{"compound": "hexagonal MoWS2Se2", "space_group": "P-6m2, no. 187", "method": "PET-OMAD-S+D3(BJ) (machine-learned potential)", "elastic constant C44 [GPa]": 28.65, "Poisson's ratio (Hill average)": 0.234}
{"compound": "GeSb2Te4 (GST124)", "system": "two-dimensional structure", "method": "r²SCAN", "theoretical band gap [eV]": 0.53}
{"compound": "orthorhombic AlIrTa2", "space_group": "Pmmm, no. 47", "method": "PET-OMat-S (machine-learned potential)", "shear modulus (Hill average) [GPa]": 85.39, "Young's modulus (Hill average) [GPa]": 224.9, "Poisson's ratio (Hill average)": 0.317, "longitudinal speed of sound in a polycrystal [km/s]": 4.641, "transverse speed of sound in a polycrystal [km/s]": 2.402, "elastic Debye temperature [K]": 315.7}
{"compound": "tetragonal CrWO6", "space_group": "P4/mmm, no. 123", "method": "GGA-PBE", "energy of formation [eV per atom]": -1.64}
{"compound": "zinc-blende Si0.5Ge0.5", "space_group": "F-43m, no. 216", "system": "(001)-plane biaxial strain: -0.75%", "method": "PET-MAD-S 1.6 (machine-learned potential)", "energy relative to the unstrained cell [meV/atom]": 0.918, "mean in-plane stress, positive in tension [GPa]": -0.961}
{"compound": "rhombohedral Al2GaInO6", "space_group": "R3, no. 146", "system": "(0001)-plane biaxial strain: -2.4%", "method": "GW (G0W0 from PBE)", "theoretical smallest direct gap [eV]": 5.316}
{"compound": "trigonal Bi3Ga2In", "space_group": "P3m1, no. 156", "system": "(0001)-plane biaxial strain: -1.6%", "method": "SevenNet-l3i5 (machine-learned potential)", "energy relative to the unstrained cell [meV/atom]": 3.324, "mean in-plane stress, positive in tension [GPa]": -0.920}
{"compound": "NbSiC2", "space_group": "Cm", "method": "rVV10", "density of states within about 0.4 eV of the Fermi level [states/eV per atom]": 0.263}
{"compound": "trigonal Al2AgCo", "space_group": "P3m1, no. 156", "method": "EAM (force field)", "remark": "doubtful: it relaxed to a cell whose proportions differ from the given one's by over 8%", "bulk modulus [GPa]": 104}
{"compound": "hexagonal NiPdAs", "space_group": "P-62m, no. 189", "system": "uniaxial strain ∥ [11-20]: +3.6%", "method": "optB88-vdW", "volume [Å³ per atom]": 14.6}
{"compound": "3C-silicon carbide", "space_group": "F-43m, no. 216", "experiment": "smallest direct gap = 6.0 eV (3C, 298 K)", "method": "GW (G0W0 from PBE)", "theoretical smallest direct gap [eV]": 5.572}
{"compound": "tetragonal Al2TiSc3O9", "space_group": "P4/mmm, no. 123", "method": "GGA-PBEsol", "density [g/cm³]": 4.189, "mean distance to the nearest neighbour [Å]": 1.952, "lattice constant a [Å]": 3.686, "lattice constant c [Å]": 11.11, "mean distance from the Sc site to its 12 nearest neighbours [Å]": 2.619}
{"compound": "orthorhombic Ru2SrBaO6", "space_group": "Amm2, no. 38", "system": "uniaxial strain ∥ [100]: +1.5%", "method": "GGA-PBE", "longest distance from O to its first shell of neighbours [Å]": 2.067, "mean transverse strain [%]": -0.480}
{"compound": "tetragonal SnTaSr2O6", "space_group": "P4/mmm, no. 123", "method": "optB88-vdW", "volume [Å³ per atom]": 14.2}
{"compound": "hexagonal LuAlO3 (LuAP)", "space_group": "P63/mmc, no. 194", "method": "WC", "theoretical smallest direct gap [eV]": 3.786}
{"compound": "monoclinic Pd2Pt2GeSi3", "space_group": "Pm, no. 6", "method": "MACE-MPA-0 (machine-learned potential)", "shear modulus (Hill average) [GPa]": 59.57, "Young's modulus (Hill average) [GPa]": 157.9, "Poisson's ratio (Hill average)": 0.326, "longitudinal speed of sound in a polycrystal [km/s]": 4.739, "transverse speed of sound in a polycrystal [km/s]": 2.410, "elastic Debye temperature [K]": 323.3}
{"compound": "rhombohedral ordered Ge0.25Si0.75C", "space_group": "R3m, no. 160", "system": "external pressure of 10 GPa", "method": "GGA-PBEsol", "volume [Å³ per atom]": 10.3}
{"compound": "cubic AgBa2O6I", "space_group": "Fm-3m, no. 225", "system": "external pressure of 12 GPa", "method": "MACE-MPA-0 (machine-learned potential)", "volume [Å³ per atom]": 14.1}
{"compound": "tetragonal CoSrSi2", "space_group": "I4/mmm, no. 139", "system": "external pressure of 4 GPa", "method": "GGA-PBEsol", "theoretical band gap [eV]": 0.00}
{"compound": "CuAu-I ordered InGaAs2", "space_group": "P-4m2", "system": "-0.8% biaxial strain in the (001) plane", "method": "LDA", "volume [Å³ per atom]": 24.7}
{"compound": "AuGaNI", "space_group": "R3m", "method": "LDA", "remark": "doubtful: it relaxed to a cell whose proportions differ from the given one's by over 8%", "volume [Å³ per atom]": 19.2}
{"compound": "tetragonal Zn5S2Se2Te", "space_group": "I-4m2, no. 119", "method": "PET-OMAD-S+D3(BJ) (machine-learned potential)", "energy of formation [eV per atom]": -0.63}
{"compound": "BaPbTi2O6", "space_group": "Amm2", "method": "GGA-PBE", "remark": "doubtful: it includes the strain energy of another functional's geometry", "energy of formation [eV per atom]": -2.66}
{"compound": "trigonal SnCdSb2", "space_group": "P3m1, no. 156", "system": "uniaxial strain ∥ [0001]: +2%", "method": "vdW-DF-C09", "density of states within about 0.2 eV of the Fermi level [states/eV per atom]": 0.272, "energy relative to the unstrained cell [meV/atom]": 2.390, "uniaxial stress, positive in tension [GPa]": 1.026}